crystal & space group & case & method & N↑ − N↓ in the atom's Voronoi cell [electrons] \\
\hline
monoclinic HfO$_{2}$ & P2$_{1}$/c & tin-on-hafnium substitution adjacent to a niobium-on-hafnium substitution (SnHf–NbHf), charge -2, spin 1/2, about C1 symmetry, nucleus: Hf with 7 O at 2.06 to 2.26 Å, 3.42 Å from the atom with the most spin & DD-PBE0 on HSE06 geometries & 0.005 \\